Simulation summary

At the HSE06 ΔSCF on r2SCAN geometries level, amorphous gallium-zinc oxide (1:1 Ga:Zn) (pristine, quenched model 3) (remark: such values missed their lab check; a learned potential made the glass) shows a change in the average O 1s − Ga 2p binding energy difference relative to crystalline β-Ga2O3 of -0.01 eV and a change in the average core-level separation Eb(O 1s) − Eb(Zn 2p) compared with the ZnO crystal of 0.03 eV.
At the r2SCAN ΔSCF level, amorphous gallium-zinc oxide (1:2 Ga:Zn) (pristine, quenched model 4) (remark: such values missed their lab check; a learned potential made the glass) shows a change in the average O 1s − Ga 2p binding energy difference relative to crystalline β-Ga2O3 of -0.02 eV and a change in the average core-level separation Eb(O 1s) − Eb(Zn 2p) compared with the ZnO crystal of -0.26 eV.